Calculated properties

Sb2 Si1 Zn1 in I-42d by HSE → m<sub>e</sub>* 0.16 m₀
(11-20) Ca1 Se1 Te1 Y1 surface in R3m, 8.4 Å film by MVS → electronic density of states near the Fermi level (within about 0.2 eV) 0.530 states/eV per atom